Computed values

ordered Cs0.5K0.5NaTe [P-3m1], (10-10) surface, 13.9 Å thin film / r2SCAN meta-GGA / theoretical band gap Eg 1.67 eV
Ag1 Zn4 [I4/m], (110) surface, 8.7 Å thin film / HSE06 hybrid DFT (remark: doubtful: it includes the strain energy of another functional's geometry) / γ_surf 0.96 J/m2
Al1 Fe3 Nb2 [P63/mmc] / PET-OMat-S (machine-learned potential) / heat of formation -0.28 eV atom⁻¹
Br2 I1 O1 Ta1 [C2/m] / r2SCAN+D3(BJ) / average volume per atom 27.8 Å3/atom
Cu2 Mo1 Ti5 [I4/mmm], (100) surface, 8.9 Å thin film / PET-MAD-S 1.6 (machine-learned potential) / γ_surf 2.14 J/m2
strontium arsenide (Sr3As2) [P-3m1] / TASK / theoretical minimum direct band gap 2.170 eV
Ag5 Br2 F3 [C2/m], (100) surface, 10.3 Å thin film / HSE06 hybrid DFT / theoretical band gap Eg 1.53 eV
Pd3 Sn1 [I4/mmm], (100) surface, 8.1 Å thin film / SOGGA / density of electronic states g(E) within roughly 0.2 eV on either side of the Fermi level 0.517 states/eV per atom